First-principles data

* ordered W0.5Mo0.5Pt (space group Pmmm): HISS transverse acoustic velocity v_T in polycrystalline form 3.045 km/s, Debye temperature from elastic constants 410.4 K
* C2CoSc (space group Amm2): DFT-LDA transverse acoustic velocity v_T in polycrystalline form 4.584 km/s, Debye temperature from elastic constants 707.3 K